Computed values

Task: estimate the PET-MAD-S 1.6+D3(BJ) (machine-learned potential) result for a neutral Se vacancy defect (site 4 of 4) in monoclinic ordered MoS0.75SeTe0.25 (Cm) (24-atom supercell, elemental reference states).
Answer: formation enthalpy 2.87 eV

Q: What does PBE+D3 give for the (10-10) facet of gallium nitride (GaN) (8.4-Å-thick slab)?
A: The E_vac − E_VBM is 5.51 eV.
As measured, GaN (P63mc) has an ionisation energy of 7.5 eV (p-type; sum of electron affinity and band gap).

Task: estimate the MACE-MPA-0 (machine-learned potential) result for MoWHO5 (Imm2) (far pair).
Answer: binding energy Eb of the defect pair (negative for attraction) -0.054 eV

Q: What does DFT-PBEsol give for monoclinic ordered In0.5Al0.25Ga0.25P (Cm)?
A: The harmonic mean of the directional hole effective masses is 0.271 mₑ and the energy of mixing ΔE_mix (reference states: InGaP2 and InAlP2, both in space group P3m1) is 0.560 meV per atom.